DFT results

rhombohedral sodium lithium silver carbide (NaLi2Ag3C6) (R32) was studied in DFT-LDA, where its reciprocal of the direction-averaged inverse hole effective mass equals 1.166 mₑ, its LiAgC2–NaAgC2 mixing energy (P-6m2 endmembers as reference) equals -1.354 meV/atom, its Hill shear modulus equals 15.80 GPa, its polycrystalline Young's modulus (Hill) equals 42.49 GPa, its highest Gamma-point phonon wavenumber of the calculated cell equals 2004 cm-1 and its isotropic Poisson ratio (VRH) equals 0.344.
La2SSeH2 (P-3m1) was studied in WC, where its reciprocal of the direction-averaged inverse hole effective mass equals 0.998 mₑ.
trigonal AgBr6GeTl (P312) was studied in DFT (PBEsol) (remark: doubtful: the gap is so narrow that the bands may be inverted), where its reciprocal of the direction-averaged inverse hole effective mass equals 0.646 mₑ.
Within N12, tetragonal BCaN2Na (I-4m2) (remark: doubtful) is found to have a reciprocal of the direction-averaged inverse hole effective mass of 3.966 mₑ.
Pb3Zn3Te4Se2 (P1) was studied in rVV10, where its reciprocal of the direction-averaged inverse hole effective mass equals 0.326 mₑ, its Hill shear modulus equals 10.18 GPa, its polycrystalline Young's modulus (Hill) equals 26.75 GPa, its highest Gamma-point phonon wavenumber of the calculated cell equals 225.2 cm-1, its PbZnSe2–PbZnTe2 mixing energy (R3m endmembers as reference) equals 4.306 meV/atom and its isotropic Poisson ratio (VRH) equals 0.314.
hexagonal potassium gold chloride (KAuCl2) (P6_3/mmc) was studied in DFT (PBEsol) (remark: doubtful), where its reciprocal of the direction-averaged inverse hole effective mass equals 2.053 mₑ.
trigonal calcium magnesium copper arsenide (Ca3Mg2Cu2As4) (P-3m1) was studied in vdW-DF3-opt1 (remark: doubtful: the gap is so narrow that the bands may be inverted), where its reciprocal of the direction-averaged inverse hole effective mass equals 0.116 mₑ.
Within GLLB-SC, orthorhombic beryllium cadmium mercury selenide (BeCd2HgSe4) (Pmm2) is found to have a reciprocal of the direction-averaged inverse hole effective mass of 0.268 mₑ.
Within SCAN, BaRaPb2F8 (P4/mmm) is found to have a reciprocal of the direction-averaged inverse hole effective mass of 2.933 mₑ.
Within r2SCAN meta-GGA, orthorhombic AlBGaSb3 (C222_1) is found to have a reciprocal of the direction-averaged inverse hole effective mass of 0.153 mₑ.
Within r2SCAN+rVV10, monoclinic calcium lead tin oxide (Ca2PbSnO6) (P2_1/c) (remark: doubtful) is found to have a reciprocal of the direction-averaged inverse hole effective mass of 2.053 mₑ.
tetragonal potassium gallium fluoride (K2GaF5) (P4/mmm) was studied in r2SCAN meta-GGA (remark: doubtful), where its reciprocal of the direction-averaged inverse hole effective mass equals 4.003 mₑ.
Within DFT (PBEsol), trigonal potassium barium bismuth iodide (KBaBiI6) (P312) (remark: doubtful) is found to have a reciprocal of the direction-averaged inverse hole effective mass of 1.739 mₑ.
Within r2SCAN meta-GGA, triclinic ordered NaAlSe1.5S0.5 (P1) (remark: doubtful) is found to have a reciprocal of the direction-averaged inverse hole effective mass of 0.657 mₑ.
Within N12, monoclinic Hf2S4Se2Sn (Cm) is found to have a reciprocal of the direction-averaged inverse hole effective mass of 0.502 mₑ.
Within r2SCAN meta-GGA, trigonal strontium silver telluride (SrAg2Te2) (P-3m1) is found to have a reciprocal of the direction-averaged inverse hole effective mass of 0.266 mₑ.
Within MGGAC, rhombohedral ClLaLiN (R3m) (remark: doubtful) is found to have a reciprocal of the direction-averaged inverse hole effective mass of 1.350 mₑ.
rhombohedral cuprous nitrate (CuNO3) (R-3c) was studied in optB88-vdW (remark: doubtful: the gap is so narrow that the bands may be inverted), where its reciprocal of the direction-averaged inverse hole effective mass equals 1.828 mₑ.
Within TM, cubic LiYRhBi intermetallic (F-43m) is found to have a reciprocal of the direction-averaged inverse hole effective mass of 0.258 mₑ.
triclinic Gd5O12ScTe (P1) was studied in HSE06 hybrid DFT (remark: doubtful), where its reciprocal of the direction-averaged inverse hole effective mass equals 2.031 mₑ.
Within DFT (PBEsol), Ba2SrPbS4 (P2/m) (remark: doubtful) is found to have a reciprocal of the direction-averaged inverse hole effective mass of 0.552 mₑ.
Within r2SCAN meta-GGA, MoWO6 (Cmm2) (remark: doubtful) is found to have a reciprocal of the direction-averaged inverse hole effective mass of 1.678 mₑ.
orthorhombic Al2GaP2Sb (Imm2) was studied in WC, where its reciprocal of the direction-averaged inverse hole effective mass equals 0.231 mₑ.
monoclinic Cl2La2O6SSe (Pm) was studied in DFT (PBEsol) (remark: doubtful), where its reciprocal of the direction-averaged inverse hole effective mass equals 6.991 mₑ.